First-principles data

compound & system & method & remark & E$_t$ − E$_v$ (-1/-2), 4H-SiC [eV] \\
\hline
interstitial O near the interface of SiO$_2$ with the ±c faces of 4H-SiC & SiO$_2$/4H-SiC interface 1 (Si face, (0001)), 0.3 Å into the 4H-SiC, bonded to 1 C and 1 Si for q = 0, to 2 Si for q = -2 & HISS & one site in one model; a metastable level in HSE06; its rebonding leaves an atom further out short of a bond; the defect moves or rebonds away from this site; its depth differs with its charge; the same calculation in HSE06 missed its lab check & 1.90 \\